DFT results

Within vdW-DF2, a neutral Se vacancy (next to 1 Ag and 3 In) in AgIn4SbSe8 in R3m (28-atom cell, from the pure elements) (remark: doubtful: it includes the strain energy of another functional's geometry) is found to have a formation enthalpy of 2.2 eV. Neutral antisite strontium on the rhodium sublattice in SrRhNiGa2 in #119 (pure-element reservoirs, 25-atom supercell) was studied in PBEsol, where its formation enthalpy equals 3.7 eV. A neutral Rh vacancy in SrRhGa6 in P4/mmm (32-atom cell, from the pure elements) was studied in r²SCAN, where its formation enthalpy equals 2.3 eV. A neutral Cu-on-Mg antisite in Mg3Y3Au2Cu in P31m (27-atom cell, from the pure elements) was studied in HSE06 (remark: doubtful: it includes the strain energy of another functional's geometry), where its formation enthalpy equals 0.4 eV. Within r2SCAN+rVV10, a neutral titanium-site vacancy in ZrTi2Fe3 in #123 (pure-element reservoirs, 54-atom supercell) (remark: doubtful) is found to have a formation enthalpy of 4.4 eV. Within HSE06, neutral antisite mercury on the zinc sublattice (site 2 of 5) in Hg3Zn5S4Se4 in #6 (pure-element reservoirs, 32-atom supercell) (remark: doubtful: it includes the strain energy of another functional's geometry) is found to have a formation enthalpy of 1.4 eV. Within r2SCAN+SOC, a neutral vacancy (site 2 of 2) in Ir in #12 (pure-element reservoirs, 27-atom supercell) (remark: doubtful: it includes the strain energy of another functional's geometry) is found to have a formation enthalpy of 1.4 eV. A neutral aluminum-site vacancy (next to 1 N) in GaAl2N2As in #1 (pure-element reservoirs, 24-atom supercell) was studied in PET-OMat-S (machine-learned potential), where its formation enthalpy equals 1.6 eV. Within SevenNet-l3i5 (machine-learned potential), neutral oxygen at an interstitial site in Li4ZnN2 in #166 (pure-element reservoirs, 28-atom supercell) (remark: doubtful) is found to have a formation enthalpy of -0.5 eV. Neutral antisite palladium on the magnesium sublattice in SrMgPdSi2 in #119 (pure-element reservoirs, 25-atom supercell) was studied in r²SCAN, where its formation enthalpy equals -0.7 eV. Within LDA, neutral copper at an interstitial site in cubic antiperovskite Na3TeH (pure-element reservoirs, 40-atom supercell) (remark: doubtful) is found to have a formation enthalpy of 2.8 eV. A neutral magnesium-site vacancy (site 1 of 3) in MgCdS2 in #156 (pure-element reservoirs, 48-atom supercell) was studied in PBEsol, where its formation enthalpy equals 6.0 eV. Within PET-OMat-S (machine-learned potential), a neutral gallium-site vacancy (5-fold site) in Y2AgCu4Ga3 in #115 (pure-element reservoirs, 30-atom supercell) is found to have a formation enthalpy of 1.3 eV. Neutral antisite tin on the gold sublattice in SrAu4Sn in #216 (pure-element reservoirs, 24-atom supercell) was studied in MACE-MPA-0 (machine-learned potential), where its formation enthalpy equals 0.3 eV. Within MACE-MPA-0 (machine-learned potential), neutral antisite silver on the copper sublattice in Sc4Pt2AgCu in #166 (pure-element reservoirs, 32-atom supercell) is found to have a formation enthalpy of 0.1 eV. A neutral Hf-on-In antisite in Sc2HfInC in P4/mmm (30-atom cell, from the pure elements) was studied in OFR2 (remark: doubtful: it includes the strain energy of another functional's geometry), where its formation enthalpy equals 2.9 eV. Within r²SCAN, a neutral iron-site vacancy (site 5 of 6) in Fe14ZnGe in #65 (pure-element reservoirs, 32-atom supercell) is found to have a formation enthalpy of 2.1 eV. A neutral magnesium-site vacancy (next to 2 Bi and 10 Mg) in Mg8Bi in #139 (supercell size: 72 atoms, chemical potential limit: Mg-rich) was studied in vdW-DF-C09 (remark: doubtful: it includes the strain energy of another functional's geometry), where its formation enthalpy equals 0.7 eV. A neutral nickel-site vacancy (site 1 of 2) in PtNi6Ge in #187 (pure-element reservoirs, 24-atom supercell) was studied in optPBE-vdW (remark: doubtful: it includes the strain energy of another functional's geometry), where its formation enthalpy equals 0.8 eV. Within MACE-MPA-0 (machine-learned potential), the neutral strontium self-interstitial in SrAg9Zn3 in #2 (pure-element reservoirs, 26-atom supercell) (remark: doubtful: the cell, or its vacuum, may be too small for this result) is found to have a formation enthalpy of 1.3 eV. Within r²SCAN, a neutral magnesium-site vacancy in MgHfNi4 in #216 (pure-element reservoirs, 24-atom supercell) is found to have a formation enthalpy of 1.7 eV. Within mBEEF, a neutral aluminum-site vacancy (9-fold site) in FeAl3Si2 in #108 (pure-element reservoirs, 24-atom supercell) is found to have a formation enthalpy of 1.3 eV. A neutral scandium-site vacancy (site 2 of 2) in LiSc2TaO6 in #146 (pure-element reservoirs, 70-atom supercell) was studied in MACE-MPA-0 (machine-learned potential) (remark: doubtful), where its formation enthalpy equals 11.1 eV. Within PET-OMat-S (machine-learned potential), a neutral Sn-on-Ge antisite (site 1 of 4) in SnGe7 in P-4m2 (32-atom cell, Sn-rich) is found to have a formation enthalpy of 0.2 eV. Within SCAN+rVV10, a neutral In interstitial in InGa7Te2Se6 in P3m1 (48-atom cell, from the pure elements) (remark: doubtful: it includes the strain energy of another functional's geometry) is found to have a formation enthalpy of 1.6 eV. Within r2SCAN+SOC, a neutral selenium-site vacancy (site 4 of 5) in SnGe7Se7Te in #25 (pure-element reservoirs, 32-atom supercell) (remark: doubtful: it includes the strain energy of another functional's geometry) is found to have a formation enthalpy of 1.6 eV. A neutral Se-on-Te antisite (site 1 of 2) in Sc6Si2Te3Se in P-1 (36-atom cell, from the pure elements) was studied in r²SCAN, where its formation enthalpy equals -0.9 eV. A neutral Co vacancy (next to 6 Co and 8 Ga) in RhCo4Ga5 in P4/mmm (40-atom cell, from the pure elements) was studied in r2SCAN+rVV10 (remark: doubtful: it includes the strain energy of another functional's geometry), where its formation enthalpy equals 0.3 eV. Within HSE06, a neutral yttrium-site vacancy in La2YSn in #123 (pure-element reservoirs, 32-atom supercell) (remark: doubtful: it includes the strain energy of another functional's geometry) is found to have a formation enthalpy of 1.1 eV. A neutral Th interstitial in ThS2 in Fm-3m (48-atom cell, S-rich) was studied in r²SCAN, where its formation enthalpy equals 6.8 eV. Within TM, a neutral copper-site vacancy (next to 4 Al and 8 Pt) in Pt3Cu2Al3 in #99 (pure-element reservoirs, 32-atom supercell) (remark: doubtful: it includes the strain energy of another functional's geometry) is found to have a formation enthalpy of 1.1 eV. Neutral boron at an interstitial site in Zr2PdGe2 in #127 (pure-element reservoirs, 30-atom supercell) was studied in PBEsol, where its formation enthalpy equals -0.1 eV.